Simulation summary

crystal & space group & case & theory & remark & result \\
\hline
monoclinic BiSbV2O8 & P2 & under biaxial strain of +4.5% in the (100) plane & revTPSS & - & calculated min. direct gap 2.540 eV \\
orthorhombic GaAl2P2As & Imm2 & - & mBEEF & - & average volume per atom 21.2 A^3/atom \\
SrMg2CuGa & I4mm & - & SOGGA11 & - & calculated E_gap 0.00 eV \\
orthorhombic AgScZr2 & Pmm2 & at the lattice parameters of MgScZr2 & optB88-vdW & - & average DOS within approximately ±0.2 eV of the Fermi level 1.403 states/eV per atom; mean magnitude of the group velocity on the Fermi surface 2.105 10⁵ m/s \\
orthorhombic HfVTi2N4 & Pmmm & - & PET-MAD-S 1.6 (machine-learned potential) & - & Hill shear modulus 133.3 GPa; VRH Young's modulus 340.9 GPa; Poisson's ratio from the Hill-averaged bulk and shear moduli 0.279; longitudinal sound velocity vl (polycrystalline) 7.380 km/s; transverse wave speed cT in a polycrystalline solid 4.085 km/s; Debye temperature derived from elastic moduli 630.9 K \\
tetragonal V2MnRu3 & P4/mmm & - & HSE06 hybrid DFT & not the ground state & calculated E_gap 0.00 eV \\
Zn2STe & R3m & - & PET-MAD-S 1.6 (machine-learned potential) & - & average volume per atom 23.9 A^3/atom \\
orthorhombic MgZn3Te3Se & Amm2 & - & r2SCAN meta-GGA & - & hole effective mass (harmonic mean over directions) 0.304 m₀; highest Γ-point phonon frequency of the simulation cell 299.1 1/cm \\
MgTiIrAl & F-43m & - & DFT (PBEsol) & doubtful & static dielectric constant 38.5 \\
Sr2Fe2OS2Cl2 & I4/mmm & -2% uniaxial strain along [001] & r2SCAN meta-GGA & without LO-TO splitting & highest phonon wavenumber at q = 0 (without LO–TO splitting) 347 1/cm \\
hexagonal BP & P63/mmc & - & HSE03 & - & average DOS within approximately ±0.2 eV of the Fermi level 0.212 states/eV per atom; mean magnitude of the group velocity on the Fermi surface 12.10 10⁵ m/s \\
trigonal VInBiF6 & P3 & - & mBJ & - & magnetization M 0.33 μB/atom \\